Within r2SCAN with HSE06 band edges, a carbon-on-nitrogen substitution in sinoite (disilicon dinitride oxide) (remark: this method missed its lab check) is found to have a lowest stable defect charge state of -1 e.

gaseous GaMe2(CH2tBu) was studied in PBE0-D3(BJ), where its molecular dipole moment equals 0.09 D, its energy of the highest-lying occupied molecular orbital equals -7.05 eV, its calculated ε_LUMO − ε_HOMO equals 6.55 eV, its zero-point vibrational energy (ZPVE) equals 577.2 kJ/mol, its standard absolute molar entropy, 298 K equals 476 J/(mol K) and its harmonic wavenumber of the most intense infrared absorption equals 3115 cm⁻¹.

B19 WIr was studied in TASK (remark: not checked against measurements), where its ρ₀λ product along a (constant mean free path approximation) equals 6.88 ×10⁻¹⁶ Ω m², its product of bulk resistivity and electron mean free path for current along b, with constant mean free path equals 6.83 ×10⁻¹⁶ Ω m², its ρ₀λ product along c (constant mean free path approximation) equals 9.16 ×10⁻¹⁶ Ω m² and its product of bulk resistivity and electron mean free path, averaged over current directions, with constant mean free path equals 7.48 ×10⁻¹⁶ Ω m².

Within rev-vdW-DF2, the reaction SiClI(a) → SiI(a) + Cl(a) on RhSi(011) in the MnP structure with Si termination (axes b < a < c) (remark: this method missed its lab check) is found to have an activation energy from the adsorbed reactant of 0.36 eV.

Within transition-state theory on optB88-vdW//r2SCAN+rVV10, the reaction Mo(NMe2)3* + H2 → MoH(NMe2)2* + HNMe2 on amorphous Al₂O₃ slab with a surface OH density of 7.2 nm⁻² after a single ligand exchange between Mo(NMe2)4 and O-H* giving O-Mo(NMe2)3* and Me2NH (1.11 nm² cell, gas at 10 Pa) (remark: not checked against measurements; a spin crossing wasn't calculated; a structure isn't fully relaxed; one patch of a glass that a learned potential made; the path was followed in a higher electronic state; the precursor's own reaction is doubtful; the slab has a lower form) is found to have a log10 kr (reverse reaction, kr in s⁻¹) at 250 °C of 5.1 and a log10 of the reactive sticking probability at 250 °C of -9.3.

Within HSE06 on r2SCAN geometries, an O atom (bonded to 2 In and 2 Zn; 3.11 Å from the defect) at interstitial H (charge -1; as a hydroxyl; nearest metals In at 2.5 Å, Zn at 2.7 Å, In at 2.8 Å, In at 2.8 Å and In at 3.1 Å) in amorphous In-Ga-Zn oxide (In:Ga:Zn = 2:1:3) (remark: such values missed their lab check; a learned potential made the glass; it may ionize in a larger cell; metals trap two of the electrons, and in HSE06 such forms are almost never as stable as charge +1; includes a lasting rearrangement of the glass) is found to have a C_Q(¹⁷O) of -3.64 MHz.

Within r2SCAN+rVV10, wurtzite GaN alloyed with Yb at 8.33% of the cation sites (stress-free, one quasi-random Ga44Yb4N48 cell, uniform polarization reversal through the layered hexagonal structure) (remark: not checked against measurements) is found to have a polarisation switching barrier of 415.5 meV per formula unit, a total energy change on polarization reversal with the dopant configuration frozen of 0.2 meV per formula unit and a Ps along c (ΔP/2) of 128.3 μC/cm².

Within r2SCAN+rVV10, an arsenic-on-tellurium substitution in 2H-molybdenum ditelluride is found to have a number of unpaired electrons in the 0 charge state of 1, a number of unpaired electrons in the -1 charge state of 0.0 and an As site-projected magnetic moment inside the PAW augmentation sphere, defect charge 0 of 0.08 μB.

Within r2SCAN, an In atom (bonded to 6 O; 2.72 Å from the defect) at interstitial H (charge -1; as a hydroxyl; nearest metals In at 2.6 Å, In at 2.7 Å, In at 3.0 Å, In at 3.2 Å and In at 3.2 Å) in In₂O₃ in the amorphous phase (remark: such values missed their lab check, which had only other elements; a learned potential made the glass; it may ionize in a larger cell; metals trap two of the electrons, and in HSE06 such forms are almost never as stable as charge +1; includes a lasting rearrangement of the glass) is found to have a ¹¹⁵In nuclear quadrupole coupling constant (C_Q) of 261 MHz and an EFG asymmetry parameter η of 0.87.

The reaction O-H* + SiMe2(NMe2)2 → O-SiMe2(NMe2)* + HNMe2 (SiMe2(NMe2)2 = bis(dimethylamino)dimethylsilane) on Cu2O(100) with 5.6 bridging OH per nm² (a model of copper's native oxide) (1.43 nm² cell) was studied in r2SCAN+rVV10 (remark: this method missed its lab check on barriers), where its Ea from the adsorbed state equals 0.84 eV and its ΔETS (vs. separated reactants) equals -0.23 eV.

Within r2SCAN, the 96 O atoms in a-InGaZnO₄ cooled at a rate of 270 × 10¹² K/s (defect-free, quenched sample 1) (remark: not checked against measurements; a learned potential made the glass) is found to have an initial-state O 1s core-electron binding energy (CEBE) relative to the mean of all O atoms, averaged across the 6 with bonds to 2 Ga and 1 Zn of 0.03 eV, an initial-state O 1s core-electron binding energy (CEBE) relative to the mean of all O atoms, averaged across the 7 with bonds to 1 Ga and 2 Zn of -0.28 eV, an initial-state O 1s core-electron binding energy (CEBE) relative to the mean of all O atoms, averaged across the 8 with bonds to 2 In and 1 Ga of -0.13 eV, an initial-state O 1s core-electron binding energy (CEBE) relative to the mean of all O atoms, averaged across the 3 with bonds to 2 In and 2 Ga of 0.33 eV, an average O 1s binding energy of the 7 atoms bound to 2 In, 1 Ga and 1 Zn relative to that of all O atoms (initial-state approximation) of 0.36 eV and an initial-state O 1s core-electron binding energy (CEBE) relative to the mean of all O atoms, averaged across the 4 with bonds to 2 In and 1 Zn of -0.16 eV.

Within ωB97M-V/SMD//B3LYP-D4 with no outer waters, the [Mn(NH₂OH)(H₂O)₅]²⁺ complex in water (octahedral, sextet, ligand bound by 1 O on N, protonated at amine N; ligand, in any protonation state: hydroxylamine) is found to have a highest occupied orbital eigenvalue εH of -9.244 eV, a LUMO energy (may be a diffuse state) of 0.340 eV, a ΔG_solv (implicit solvent) of -871.0 kJ/mol and a dipole moment about the center of mass of 8.75 D.

Within r2SCAN ΔSCF on r2SCAN+rVV10 geometries, an Al atom (in C2H6Al; bonded to 2 C, and to 2 N of the surface) of the adsorbed product of the step N-H* + AlMe3 → N-AlMe2* + CH4 on AlN(10-10), with one NH2 on each top Al and one H on each top N (coverage 1.08 per nm²) (remark: its lab check passed, but had no case like this; the product may have lower forms) is found to have a ΔEB(Al 2p3/2) relative to the substrate line of -0.24 eV, an initial-state part of BE(Al 2p3/2) − BE(substrate Al 2p3/2) of -0.55 eV and a final-state contribution to the Al 2p3/2 core-level shift relative to the substrate peak of 0.31 eV.

an asymmetric 50° GB with boundary planes (3̄ 0 1) and (5̄ 1̄ 8) in WSi₂ with the C11b structure was studied in r2SCAN (remark: not checked against measurements; a lower structure may exist), where its GBE equals 2.32 J m-2.

Within r2SCAN, Sn at the Σ5 (210)[001] symmetric tilt grain boundary in bcc Mo (1.13 solute atoms per nm²) (remark: this method missed its lab check) is found to have a segregation energy at the most stable site, relative to the most stable site in bulk Mo (negative = bound) of -0.92 eV.

A substitutional carbon impurity in diamond cubic silicon (neutral, 1e20 defects/cm³) was studied in PBEsol (partly with r2SCAN force constants) + T-matrix and Boltzmann transport (remark: the same calculation in r2SCAN missed its lab check), where its κL reduction at room temperature equals 24 % and its thermal resistivity increment ΔW (300 K) equals 2.4 m K/kW.